Computed values

Ir at an Ta site in a-TaN, mean across local environments, one per site; DFT-r2SCAN (remark: not checked against measurements; a learned potential made the glass; some hops don't start from their lowest state; sites were chosen for an easy hop of the host's atom); ΔE‡ for the hop into a neighboring Ta vacancy 0.58 eV
aluminum–indium neutral-atom pair in isolation, In → Al (at rest), vs. E_lab, classical scattering on the repulsive part of V(r), lowest state found; scalar-relativistic r2SCAN (remark: not checked against measurements); Sn(E = 526 eV) 612 eV Å²; Sn(E = 1577 eV) 1120 eV Å²; Sn(E = 5255 eV) 1870 eV Å²; Sn(E = 15766 eV) 2670 eV Å²
the gas-phase dissociative electron attachment e⁻ + PhCOOH → C7H5O2 (SMILES [O]C(=O)c1ccccc1) + H⁻, parent molecule: benzoic acid; B2GP-PLYP-D3(BJ)//ωB97X-D3(BJ) (remark: not checked against measurements); thermodynamic energy threshold E_thr at 0 K 4.02 eV
O interstitial in an amorphous Al2O3 stack between TaN(001) electrodes with 4.8 nm⁻² excess O, 8.8 Å from the electrode's outermost atomic layer at interface 2, in the amorphous Al2O3, 8.0×10¹³ cm⁻²; DFT-HSE06 (remark: one site in one model); charge state of the defect when the electrode sets the Fermi level -2 e; Bader charge transfer from defect to electrode, in electrons gained by the electrode -0.78; distance from the O atom to its nearest bonded neighbour, Al 1.8 angstrom; Bader effective charge of the O atom (negative = electrons gained) -1.72 e
amorphous In-Zn oxide (In:Zn = 1:3), O atom (neighbours Zn at 1.90 Å (which has 4 O), Zn at 2.04 Å (4 O), In at 2.14 Å (5 O), In at 2.19 Å (6 O)), defect-free, quenched sample 2, 1 eV broadening, energy scale calibrated to ZnO's measured peak; r2SCAN with half a core hole (remark: not checked against measurements; a learned potential made the glass); σ_peak (O K-edge absorption, 1st of 3 peaks) 0.89 Mb; maximum cross-section σ_max of O K-edge absorption peak 2 of 3 1.21 Mb; photoabsorption cross-section σ at the 3rd of 3 O K-edge peaks 0.46 Mb
gaseous HfCl3(OH), name: trichloro(hydroxo)hafnium; PBE0-D3(BJ)//ωB97X-D3(BJ) (remark: not checked against measurements); IP_vert 11.18 eV; adiabatic IP 10.88 eV; adiabatic electron affinity EA_ad 0.64 eV; vertical detachment energy of the anion 2.15 eV
the gas-phase ion-pair formation e⁻ + Mo(O)HCl → MoOCl⁺ + H⁻ + e⁻; CCSD(T)//ωB97X-D3(BJ) (remark: not checked against measurements; some of this molecule's thresholds have a large triples correction); thermodynamic energy threshold E_thr at 0 K 10.52 eV
amorphous Ga-Zn oxide (Ga:Zn = 1:1), Ga atom (neighbours O at 1.83, 1.83, 1.86 and 1.87 Å; nearest metal Zn at 3.12 Å; 4.72 Å from the defect) at an O vacancy (charge +1; the missing O was bonded to 2 Ga and 2 Zn; nearest metals Ga at 1.9 Å, Zn at 1.9 Å, Zn at 2.5 Å, Zn at 3.0 Å and Ga at 3.1 Å); DFT-r2SCAN (remark: not checked against measurements; a learned potential made the glass; this method's Ga and In couplings were 30 to 70% too small in two measured radicals; the isotropic part lacks core polarization; this form is never the stable one in HSE06); ⁶⁹Ga Fermi-contact hyperfine constant 144 MHz; smallest-magnitude ⁶⁹Ga A-tensor principal value 140 MHz; intermediate-magnitude ⁶⁹Ga A-tensor principal component 140 MHz; principal ⁶⁹Ga hyperfine coupling constant of largest magnitude 154 MHz
amorphous In-Ga-Zn oxide (In:Ga:Zn = 4:1:1), O atom (neighbours Zn at 2.05 Å (which has 6 O), In at 2.11 Å (5 O), In at 2.15 Å (5 O), In at 2.25 Å (6 O)), defect-free, quenched sample 1, 1 eV broadening, energy scale calibrated to ZnO's measured peak; r2SCAN with a full core hole (remark: not checked against measurements; a learned potential made the glass); σ_peak (O K-edge absorption, 1st of 2 peaks) 1.01 Mb; maximum cross-section σ_max of O K-edge absorption peak 2 of 2 0.80 Mb
a free-standing (011) film of 8 cation layers cut from monoclinic (P21/c) HfO2, with 1 × (O replaced by 2 F) on each face per 37 Å² cell; r2SCAN+rVV10 (remark: the same calculation in HSE06 missed its lab check; the k-mesh can miss a band edge); bulk-referenced ionization potential (average of the two surfaces) 8.31 eV
hydrogen-terminated silicon (111) with one hydrogen atom on each outermost silicon atom, O atom (in H2O4Ru; bonded to Ru, and to 2 Si of the surface; one of 2 alike) of reacted RuO4 (split into Ru (on Si), 2 × OH (with H from the slab, on Si) and 2 × O (on Si)), areal coverage of 0.87 per square nanometer; HSE06 ΔSCF on r2SCAN+rVV10 geometries (remark: its lab check passed, but had no case like this; other products may be lower; less sure, as electrons probably drifted into a level that the hole pulls down); O 1s BE (vs. E_vac of the adsorbate-free surface, one-point calibration to experiment) 536.18 eV
gas-phase reaction Ni(Me-amd)2 → Ni(Me-amd) + Me-amd, Me-amd: N,N'-dimethylacetamidinato; a collision-limit estimate on PBE0-D3(BJ) (remark: not checked against measurements); maximum possible log10 k∞ at 200 °C, k∞ in s⁻¹ -17.0; maximum possible log10 k∞ at 300 °C, k∞ in s⁻¹ -10.3; maximum possible log10 k∞ at 400 °C, k∞ in s⁻¹ -5.6